DFT results

According to HSE06 on r2SCAN geometries, an O atom (bonded to 3 In and 1 Zn; 3.45 Å from the defect) at interstitial H (charge +1; as a hydroxyl; nearest metals Zn at 2.4 Å, In at 2.5 Å, Ga at 2.6 Å, Ga at 2.9 Å and In at 2.9 Å) in amorphous In-Ga-Zn-O (In:Ga:Zn = 3:1:2) (remark: such values missed their lab check; a learned potential made the glass; includes a lasting rearrangement of the glass) has a quadrupole coupling C_Q of ¹⁷O of -2.76 MHz.
According to r2SCAN meta-GGA, an O atom (bonded to 1 In and 2 Ga; 3.60 Å from the defect) at an O vacancy holding one H (charge -1; as H on metal; the missing O was bonded to 3 In and 1 Zn; nearest metals Ga at 1.6 Å, In at 1.7 Å, In at 2.4 Å, Zn at 3.0 Å and In at 3.6 Å) in amorphous In-Ga-Zn oxide (In:Ga:Zn = 2:1:1) (remark: such values missed their lab check; a learned potential made the glass; metals trap two of the electrons, and in HSE06 such forms are almost never as stable as charge +1) has a quadrupole coupling C_Q of ¹⁷O of 5.97 MHz and a field-gradient asymmetry η of 0.24.